compound, symmetry, case, theory, remark, result
Sr4Ti3O10, No. 139, -, HSE, -, computed smallest direct gap 3.677 eV
Cu2GaBTe4, No. 82, -0.5% uniaxial strain along [100], r²SCAN, -, volume 24.4 Å³/atom
Fr2Ga2Sb2O, No. 12, -, r²SCAN, -, electron effective mass 0.22 m_e
In4Ga3Sb7, R3m, -, GGA-PBEsol, -, bulk modulus 45 GPa
Sr3SeTe2, No. 164, -, GGA-PBEsol, without LO-TO splitting, highest zone-center phonon 165 cm-1
RbNa2BN2, No. 139, -, MS1, -, formation energy -0.54 eV/atom
SnPbGe3Si3, No. 6, -, N12, -, formation energy 0.21 eV/atom
InGa5Sb6, No. 25, -, PET-OMat-S (machine-learned potential), -, lowest optical phonon at the zone centre (negative if imaginary) 35.60 cm⁻¹; mean lattice thermal conductivity at 300 K 10.56 W/(m K); mean lattice thermal conductivity at 300 K with a single isotope of each element 10.67 W/(m K)